AgCuNiSn in Ama2, (0 1 0) face, slab thickness = 8.9 Å; DFT (r2SCAN); work function: 4.41 eV
SbSe2, neutral missing Sb atom in a sheet, periodic cell with 48 atoms; MS0; work function: 5.35 eV
RhPd5 in Cmmm, (0 1 0) face, slab thickness = 17.4 Å; r²SCAN+D3(BJ)-ATM; work function: 4.99 eV
Rh3CuGa4 in I4/mmm, (1 0 0) face, slab thickness = 4.0 Å; hybrid DFT (HSE06); work function: 4.64 eV
WRh8 in I4/mmm, (1 0 0) face, slab thickness = 8.1 Å; GAM; work function: 4.30 eV
Co3Pt2Ni4 in C2/m, (1 0 0) face, slab thickness = 11.4 Å; DFT (r2SCAN); work function: 4.64 eV
CaSb in P6_3/mmc, (10-10) face, slab thickness = 16.4 Å; DFT (LDA) (remark: doubtful); work function: 3.21 eV
GeTiTe3, I replacing Te in a sheet, 1 in every 24 substituted; DFT (r2SCAN) (remark: doubtful: the cells may be in different spin or electronic states, so their differences needn't come from the stated change); work function: 4.48 eV
RhPtPd4, film, in (001) orientation,, roughly 13 angstroms thick, using the ordered phase's crystallographic axes, outermost palladium atoms replaced by copper; DFT (r2SCAN) (remark: doubtful); work function: 4.79 eV
W2Cr, film, in (101) orientation,, ~12 Å thick ({310} of the parent cubic lattice), outermost W replaced by Mn; DFT (r2SCAN) (remark: doubtful); work function: 4.21 eV
ThPt2B2C in I4/mmm, (100) surface, 7.6 Å film; hybrid DFT (HSE06); work function: 4.47 eV
Au2Zn2Al, (010) film, about 14 Å thick (on the ordered crystal's own axes), with Ni for the outermost Au; hybrid DFT (HSE06) (remark: doubtful: the cells may differ in a second way, such as a distortion that only some of them made, so their differences needn't come from the stated change); work function: 4.42 eV
Ca3Zn2Ga in P4/mmm, (110) surface, 5.1 Å film; DFT (r2SCAN); work function: 2.78 eV
MgHfPtZn in F-43m, (1 1 0) face, slab thickness = 9.1 Å; hybrid DFT (HSE06); work function: 4.14 eV
CrMnSe4, neutral Se vacancy (next to 2 Cr and 1 Mn) in a sheet, 36-atom cell; DFT-PBEsol (remark: doubtful); work function: 5.15 eV
Co2NiAgAl4 in Cmmm, (1 0 0) face, slab thickness = 15.1 Å; DFT (LDA); work function: 4.15 eV
Sc2Ni2Zn in Immm, (010) surface, 5.1 Å film; hybrid DFT (HSE06); work function: 3.55 eV
TiTaSb in I4/mmm, (0 0 1) face, slab thickness = 21.4 Å; DFT (r2SCAN); work function: 3.54 eV
Hf2ZrNbN4 in I-4m2, (1 0 0) face, slab thickness = 6.7 Å; DFT (r2SCAN); work function: 2.18 eV
Au3Sn2Sb in C2/c, (1 0 0) face, slab thickness = 10.2 Å; DFT-PBEsol; work function: 4.39 eV
Ta6W5Ru in Immm, (001) surface, 13.6 Å film; hybrid DFT (HSE06); work function: 4.87 eV
HfTiBi in Pnma, (100) surface, 10.9 Å film; hybrid DFT (HSE06); work function: 3.02 eV
LaYCu2Si2 in P-3m1, (11-20) face, slab thickness = 8.3 Å; HSE12s+SOC (remark: doubtful: the cells may differ in a second way, such as a distortion that only some of them made, so their differences needn't come from the stated change); work function: 3.47 eV
HfAuN, film, in (010) orientation,, roughly 10 angstroms thick, using the ordered phase's crystallographic axes, outermost gold atoms replaced by copper; DFT (r2SCAN); work function: 3.53 eV
Si3CSn2 in Cm, (0 1 0) face, slab thickness = 7.7 Å; DFT (r2SCAN); work function: 4.71 eV
Y2SnC in P6_3/mmc, (10-10) face, slab thickness = 12.4 Å; DFT (r2SCAN); work function: 3.35 eV
Ti3C2O in C2/m, (010) surface, 4.5 Å film; DFT (r2SCAN); work function: 3.32 eV
Mg3PdAu in Cmcm, (0 1 0) face, slab thickness = 7.9 Å; TM; work function: 3.29 eV
MoAs2 in Cmc2_1, (1 0 0) face, slab thickness = 9.7 Å; DFT (r2SCAN); work function: 4.16 eV
MoNi5 in P-62m, (10-10) face, slab thickness = 15.1 Å; DFT (r2SCAN); work function: 4.79 eV
Y2PdCuAl4 in Amm2, (0 1 0) face, slab thickness = 10.6 Å; hybrid DFT (HSE06); work function: 4.03 eV
La2AgCu in Pmn21, (010) surface, 22.4 Å film; DFT (r2SCAN); work function: 2.39 eV